compound & symmetry & system & method & remark & result \\
\hline
CuAgBaAs$_2$ & I-4m2 & in the BaMgCuAs$_2$ lattice & PBEsol & - & electronic DOS in a window of about ±0.2 eV centered on the Fermi energy 0.502 states/eV per atom; Drude ħω_p (rms average over x, y and z) 4.304 eV; intraband plasma frequency ω$_p$ (E ∥ ab) 4.507 eV; Drude plasma energy ħω_p along the c axis 3.867 eV; (ρλ)_avg over directions 15.07 10⁻¹⁶ Ω m²; bulk resistivity × MFP, basal plane 13.86 10⁻¹⁶ Ω m² \\
Ru$_5$Mo$_2$W & Fmm2 & - & r2SCAN+SOC & - & computed VBM–CBM gap 0.00 eV \\
Ga$_2$Ir$_2$YMg & P-3m1 & -1% (0001) biaxial strain & r2SCAN & - & computed VBM–CBM gap 0.00 eV \\
ZnPb3Te4 & R3m & - & r2SCAN+rVV10 & doubtful: it includes the strain energy of another functional's geometry & formation energy -0.29 eV/atom \\
ordered FrCs$_{0.5}$K$_{1.5}$I$_3$ & C2/m & - & r2SCAN & - & formation energy -1.83 eV/atom \\
NbNi3 & Pm-3m & - & MS2 & - & electronic DOS in a window of about ±0.2 eV centered on the Fermi energy 1.407 states/eV per atom; Fermi velocity averaged over the Fermi surface 1.699 10⁵ m/s; spin polarization near the Fermi level 65.84 %; maximum site-projected spin moment 0.421 μ_B \\
In$_4$GaAlP$_2$As$_4$ & P1 & - & rSCAN & doubtful: it includes the strain energy of another functional's geometry & formation energy -0.42 eV/atom \\
ordered Hg$_{0.5}$Zn$_{0.5}$Se$_{0.5}$Te$_{0.5}$ & R3m & - & HSE06 & - & computed VBM–CBM gap 0.29 eV \\